Computed values

1. Langmuir–Hinshelwood step RuCl4* + Al* → RuCl3* + AlCl* on the (0001) surface of Ru precovered with 13.8 Al per nm², 1.02 nm² cell: r2SCAN+rVV10//rev-vdW-DF2 (remark: the same calculation in rev-vdW-DF2 missed its lab check on clean surfaces' barriers; the surface itself rearranges; the barrier may be too low, as DFT didn't follow the whole path) activation barrier with respect to the separately adsorbed reactants 1.03 eV, ΔE_TS relative to the clean surface (gas-phase reference for both) 1.18 eV
2. the reaction ScCl3* + H* → ScCl2* + HCl* on Sc/Si-terminated ScSi(010) (axes c < a < b): rev-vdW-DF2 (remark: this method missed its lab check; freeing the products takes more than this barrier; the path's real top is probably higher; only an estimate, as no saddle converged; a reactant or product has no intact minimum) activation barrier with respect to the separately adsorbed reactants 3.13 eV
3. surface reaction Ti(CH3)Cl3* + H* → Ti(CH3)Cl2* + HCl* on the Al-terminated Al3Ti(110) surface: rev-vdW-DF2 (remark: this method missed its lab check; DFT didn't follow the whole path) activation barrier with respect to the separately adsorbed reactants 1.89 eV
4. reaction WO2Cl2* + Si* → WO2Cl* + SiCl* on Si-terminated tetragonal WSi2(112) precovered with 14.5 Si per nm², 1.24 nm² cell: r2SCAN+rVV10//rev-vdW-DF2 (remark: the same calculation in rev-vdW-DF2 missed its lab check on clean surfaces' barriers; the surface itself rearranges; the search may have missed a lower arrangement of the layer; only an estimate, as no saddle converged) activation barrier with respect to the separately adsorbed reactants 0.62 eV, ΔE_TS relative to the clean surface (gas-phase reference for both) 0.58 eV